Relaxed structures from a DFT study of the aqueous oxidation of the Ge-H bond of Ge(GeH3)3-H (a cluster model of germanium) by peracetic acid with HF; 3 further explicit waters, its parts already together, one-step oxidation

They can include metastable forms and fragments. Learned potentials proposed many of the starting structures.

The reactants' complex (2 C, 1 F, 4 Ge, 21 H and 6 O atoms, singlet), relaxed in B3LYP-D4 in a continuum of water:
34
pbc="F F F"
Ge -2.399 1.975 -0.161
Ge -1.071 0.219 0.874
Ge -2.474 -1.7 1.409
Ge 0.07 0.971 2.889
H -0.007 -0.235 -0.137
O 3.561 -0.828 0.351
O 3.02 0.49 0.471
C 2.427 0.934 -0.658
C 1.944 2.34 -0.488
O 2.318 0.257 -1.662
F 0.135 -3.112 -1.005
O 1.633 -2.394 1.168
O -0.079 0.489 -3.088
O -1.341 -1.737 -2.318
H -3.106 1.445 -1.427
H -3.484 2.485 0.812
H -1.522 3.177 -0.57
H -3.542 -1.313 2.455
H -1.637 -2.86 1.99
H -3.209 -2.223 0.155
H 0.87 2.269 2.656
H -0.948 1.234 4.02
H 1.051 -0.118 3.379
H -0.494 -2.504 -1.549
H 2.43 2.964 -1.252
H 2.158 2.731 0.513
H 0.859 2.356 -0.671
H 0.808 0.48 -2.668
H 2.796 -1.413 0.676
H 1.088 -1.946 1.834
H 0.091 0.506 -4.042
H 1.026 -2.59 0.422
H -2.091 -1.456 -1.77
H -0.883 -0.895 -2.607

The products' complex (2 C, 1 F, 4 Ge, 21 H and 6 O atoms, singlet), relaxed in B3LYP-D4 in a continuum of water:
34
pbc="F F F"
Ge 2.387 -2.557 1.289
Ge 0.878 -0.692 1.753
Ge 1.978 1.329 2.562
Ge -1.14 -1.327 2.976
H -0.786 0.961 0.067
O 0.278 -0.159 0.063
O -2.002 1.415 -1.953
C -2.194 1.965 -0.866
C -3.272 2.987 -0.644
O -1.48 1.704 0.207
F -0.082 -1.731 -3.79
O 0.17 0.597 -3.375
O 2.157 0.857 -1.58
O -0.63 -2.368 -1.201
H 1.607 -3.725 0.648
H 3.49 -2.105 0.31
H 3.046 -3.056 2.591
H 1 2.519 2.5
H 3.213 1.649 1.696
H 2.429 1.124 4.021
H -2.076 -0.112 3.137
H -1.889 -2.432 2.204
H -0.77 -1.86 4.375
H -0.08 -0.944 -0.433
H -3.98 2.607 0.109
H -2.826 3.908 -0.24
H -3.801 3.202 -1.58
H 0.034 -0.69 -3.618
H 0.974 0.716 -2.797
H -0.593 0.878 -2.81
H 1.548 0.464 -0.901
H 2.875 0.213 -1.679
H -0.416 -2.259 -2.154
H -0.048 -3.078 -0.888
